Crystal  System  Theory  Remark  Result
Cl diffusion along the Σ7 (111) twist grain boundary in fcc Cu  -  r2SCAN  this method missed its lab check  energy of the substitutional Cl above the most stable state of Cl there 0.00 eV; energy of the pair of substitutional Cl and a vacancy on Cu sites above the most stable state of Cl there 0.08 eV; energy of the Cl interstitial or interstitialcy above the most stable state of Cl there 1.68 eV
Cl diffusion along the coincident-site Cu(111)/Al$_{2}$O$_{3}$(0001) heterointerface (Al-terminated α-Al$_{2}$O$_{3}$)  coincidence-site match of 13:4 surface cells, θ = 13.9°, Al$_{2}$O$_{3}$ strain -4.2%, -4.2%  RPBE  the same calculation in r2SCAN missed its lab check; an idealized interface; the cell's two interfaces act on each other across the thin layer  energy of the substitutional Cl above the most stable state of Cl there 0.31 eV
Cl diffusion along the Σ9 (114)[1-10] symmetric tilt grain boundary in fcc Rh  -  r2SCAN  this method missed its lab check  energy of the substitutional Cl above the most stable state of Cl there 0.00 eV; energy of the pair of substitutional Cl and a vacancy on Rh sites above the most stable state of Cl there 0.40 eV; energy of the Cl interstitial or interstitialcy above the most stable state of Cl there 0.84 eV